DFT results

r2SCAN+rVV10 gives a tetragonal LiBa2BiO(101) slab in P4/mmm (remark: perhaps lowered by a distortion) an E_surf of 0.8 J/m^2.